Calculated properties

According to rev-vdW-DF2, the reaction of adsorbed Al(CH₃CH(CH₂)CH₃)2 with adsorbed CuI to Al(CH₃CH(CH₂)CH₃)2I* + Cu* on η2 phase CuAl(001), Al/Cu-terminated, axes b < c < a has a Cu–I distance in the transition state, breaking bond of 3.38 Å, a TS Al···I distance (bond formation) of 4.01 Å, a magnitude of the imaginary vibrational wavenumber at the saddle point, slab kept rigid of 11 cm-1, a total net Bader charge of the adsorbed species in the TS geometry of -0.91 e and a ZPE correction to the forward barrier of -0.04 eV.
At the rev-vdW-DF2 level, Mo(CO)₃* → Mo(CO)₂* + CO* on the Mo/Si-terminated tetragonal MoSi₂(110) surface (remark: this method puts whole depositions too far uphill) shows an energy of reaction with all species adsorbed separately of -0.60 eV.
At the DD-PBE0 on HSE06 geometries level, F on O's site next to P on Si's site in ZrSiO4 in I41/amd (charge -1, spin 1/2, about C1 symmetry, nucleus: P with 3 O at 1.62 to 1.65 Å, part of the defect, 3.06 Å from the atom with the most spin) (remark: this charge is never the stable one) shows a Voronoi spin population of the atom of 0.041 electrons.
According to HSE06, the V_O–N_O pair in A-lanthanum(III) oxide (charge 0, spin 1/2, on the O site with 6 La at a mean 2.73 Å and the O site with 4 La at a mean 2.39 Å, about Cs symmetry, nucleus: La with 6 O at 2.30 to 2.74 Å, 5.66 Å from the atom with the most spin) (remark: the isotropic part lacks core polarization) has a ¹³⁹La Fermi contact hyperfine coupling of 106 MHz and an axial component T of the ¹³⁹La A-tensor (A∥ = a_iso + 2T) of 18.6 MHz.
According to ωB97M-V/SMD//B3LYP-D4, the aqueous reaction of HF₂⁻ and NH₄⁺ with Si(NH₂)(OH)₂-NH₂ (a model cluster for Si3N4) that breaks the Si–N bond (3 further explicit waters, etchant at 1 mol/L, its parts already together, an alternative to the lowest path found, associative path) (remark: this method missed its lab check; ωB97M-V's Si-N barriers are far below those from measured etch rates) has a ΔG‡ at 25 °C (maximum rise in G from the reactants or any prior minimum) of 24.7 kJ/mol.
At the RPBE//rev-vdW-DF2 level, the reaction ScCp3(g) + 63/5 Al(CH3)2Cl(g) → Al3Sc(s) + 33/10 AlCp(g) + 63/10 Al(CH3)Cl2(g) + 3/2 H2(g) + 87/5 CH3(g) (remark: this method missed its lab check, putting depositions too far uphill) shows a reaction energy from total electronic energies of 34.16 eV, a Gibbs free energy of reaction at 200 °C and 1 bar partial pressure of each gas of 23.28 eV, a Gibbs free energy of reaction at 300 °C and 1 bar partial pressure of each gas of 21.41 eV and a Gibbs free energy of reaction at 400 °C and 1 bar partial pressure of each gas of 19.56 eV.
According to optB86b-vdW on r2SCAN geometries, Ga migration by the vacancy mechanism in Ni3Si in Pm-3m (on Ni's site, paired with a vacancy of Ni, rich limits set by the pure elements or spontaneous vacancies, ignoring other compounds) (remark: the same calculation in r2SCAN missed its lab check; an upper bound; diffusion in real samples may be far faster) has an activation energy for diffusion including vacancy formation in the nickel-rich limit of 2.31 eV and an activation energy for diffusion including vacancy formation in the silicon-rich limit of 1.71 eV.
At the PBEsol on HSE06 geometries level, the Zn_Ga–Mg_Ga pair in gallium monophosphide (charge -1, spin 1/2, about Cs symmetry, nucleus: Ga with 4 P at 2.32 to 2.37 Å, 2.32 Å from the atom with the most spin, mean of 2 alike) (remark: probably depends on the cell's size) shows a Voronoi spin population of the atom of 0.003 electrons.